DFT results

## oxygen interstitial near the interface between orthorhombic Hf0.5Zr0.5O2(100) and amorphous SiO2, a-SiO2, 0.8 Å from interface 2, bonding 1 O + 1 Si (charge +2) / 1 Hf + 2 Si (charge -2)
HISS results
remark: one site in one model; not converged with the cell's size; the same calculation in HSE06 missed its lab check
thermodynamic transition level (0/-2) with respect to the valence band maximum of orthorhombic Hf0.5Zr0.5O2: 3.44 eV